DFT results

The (10-11) surface of Ca1 Co2 F6 (space group P-31m) (outermost layer F, subsurface F and Co, from the bulk band edges) was studied in HSE06 hybrid DFT, where its E_vac − E_CBM equals 2.33 eV.

Within r²SCAN+rVV10, the (001) surface of C6H8CdN10O4 (space group C2/c) (outermost layer H, subsurface H, C, half a layer of N, O, CNH, C, 2 N and H, from the bulk band edges) is found to have an E_vac − E_CBM of 1.18 eV.

Within r2SCAN meta-GGA, the (0001) surface of hexagonal Li3P (space group P63/mmc) (outermost layer Li, subsurface LiP, from the bulk band edges) is found to have an E_vac − E_CBM of 1.98 eV.

Within HSE06 hybrid DFT, the (10-1) surface of ordered Hf0.5Zr0.5O2 (space group P21) (outermost layer 2 O, subsurface O, from the bulk band edges) is found to have an E_vac − E_CBM of 1.23 eV.

Within HSE06 hybrid DFT, the (113) surface of Cu2ZnSiSe2S2 (space group Fmm2) (ending in Cu over S, from the bulk band edges) is found to have an E_vac − E_CBM of 3.79 eV.

The (110) surface of Ca3 N3 V1 (space group Cmcm) (outermost layer Ca, subsurface N and Ca, from the bulk band edges) was studied in HSE06 hybrid DFT, where its E_vac − E_CBM equals 0.69 eV.

Within HSE06 hybrid DFT, the (11-20) surface of SiP2O7 (space group P63/m) (ending in half a plane of O over half a plane of O and O, from the bulk band edges) is found to have an E_vac − E_CBM of 3.56 eV.

Within r²SCAN+rVV10, the (210) surface of ordered Ga0.75Al0.25Sb (space group P-43m) (outermost layer half a layer of Sb, subsurface 2 Ga, from the bulk band edges) is found to have an E_vac − E_CBM of 3.90 eV.

Within HSE06 hybrid DFT, the (001) surface of β-CoB4O7 (outermost layer half a layer of O, subsurface half a layer of B, half a layer of O and CoB2O3, from the bulk band edges) is found to have an E_vac − E_CBM of 2.40 eV.

Within HSE06 hybrid DFT, the (20-1) surface of Cu2 Hf1 Te3 (space group C2/m) (outermost layer Te, subsurface Te and Hf, from the bulk band edges) is found to have an E_vac − E_CBM of 4.22 eV.

The (010) surface of CoCl2·H2O (space group Pna21) (outermost layer H, subsurface O, from the bulk band edges) was studied in r²SCAN+U+rVV10, where its E_vac − E_CBM equals 4.55 eV.

Within r²SCAN+U, the (10-10) surface of Ag2 Ba1 Mn1 O8 V2 (space group P-3) (outermost layer O (out of AgVO2), subsurface AgVO (out of AgVO2) and O, from the bulk band edges) is found to have an E_vac − E_CBM of 3.77 eV.

Within HSE06 hybrid DFT, the (010) surface of Sc2 Te3 (space group Immm) (outermost layer Sc2 Te3, subsurface Sc2 Te3, from the bulk band edges) is found to have an E_vac − E_CBM of 4.28 eV.

The (112) surface of SrS2 (space group I4/mcm) (ending in S over Sr2S2, from the bulk band edges) was studied in HSE06 hybrid DFT, where its E_vac − E_CBM equals 2.03 eV.

The (-112) surface of NaTbP2S6 (space group P-1) (ending in half a plane of S over half a plane of S and S, from the bulk band edges) was studied in r2SCAN meta-GGA (remark: 4f levels left out), where its E_vac − E_CBM equals 3.48 eV.

The (021) surface of Ni3Se4O10Cl2 (space group C2/m) (ending in O (out of SeO) over Se (out of SeO) and NiO2Cl, from the bulk band edges) was studied in HSE06 hybrid DFT, where its E_vac − E_CBM equals 2.73 eV.

The (110) surface of NbVO4 (space group I41md) (ending in 2 O over NbV, from the bulk band edges) was studied in HSE06 hybrid DFT, where its E_vac − E_CBM equals 4.87 eV.

Within HSE06 hybrid DFT, the (001) surface of O6 S1 Y2 (space group C2/c) (outermost layer Y, subsurface O, from the bulk band edges) is found to have an E_vac − E_CBM of -0.51 eV.

The (105) surface of Ag3 Ga2 In1 Se6 (space group I-4) (outermost layer AgSe, subsurface Ag, from the bulk band edges) was studied in HSE06 hybrid DFT, where its E_vac − E_CBM equals 4.65 eV.

The (001) surface of double perovskite Ca2NiWO6 (outermost layer 2 O, subsurface NiW, from the bulk band edges) was studied in r²SCAN+U, where its E_vac − E_CBM equals 3.22 eV.

Within r²SCAN+rVV10, the (011) surface of Au1 Cs1 Te1 (space group Pmma) (outermost layer Te, subsurface Cs, from the bulk band edges) is found to have an E_vac − E_CBM of 2.74 eV.

The (010) surface of Gd4 Ge1 O8 (space group Pnma) (outermost layer half a layer of O, subsurface half a layer of Gd, half a layer of Gd, half a layer of O and O, from the bulk band edges) was studied in r2SCAN meta-GGA, where its E_vac − E_CBM equals 1.02 eV.

Within HSE06 hybrid DFT, the (010) surface of Ba1 P10 (space group Cmc21) (outermost layer BaP, subsurface 2 P, from the bulk band edges) is found to have an E_vac − E_CBM of 2.64 eV.

The (102) surface of β-V2O5 (space group P21/m) (outermost layer O, subsurface V, O, O, O, 2 O, 2 V, 2 O, V and O, from the bulk band edges) was studied in r²SCAN+rVV10, where its E_vac − E_CBM equals 7.05 eV. Measurements on V2O5 (Pmmn) find an electron affinity of 6.46 eV.